Computed values

| Formula | System | Functional | Mean Ru-F bond length between added atoms and the substrate [Å] |
|---|---|---|---|
| hcp Ru(10-11) with one adsorbed F atom per cell | cut with its top layer 0.34 Å above the next, 105 Å² surface cell | r2SCAN meta-GGA | 2.22 |